DFT results

r2SCAN meta-GGA gives the (112̄0) HfZrAsP surface (P6̄m2) (3.7 Å film) an average nearest-neighbor distance ⟨dNN⟩ of 2.546 Å, a slab thickness d between the centres of the outermost atoms of 2.712 Å and a closest atom–atom distance of 2.504 Å. DFT (PBEsol) predicts that Cu₂CdPbTe₄ (Fmm2) has a V/N of 30.4 Å3/atom. HSE06 hybrid DFT gives a La atom occupying an Y lattice site (La_{Y}) in YMnCrSi₂ (I4̄m2) (1 in 5) a ΔE_sub of -0.06 eV. HSE06 hybrid DFT gives CrSnO₄ (I4̄m2) a DOS within ~0.4 eV of EF of 0.038 states/eV per atom, a near-EF spin polarization of 99.90 % and a highest spin moment of any atom of 1.943 μB.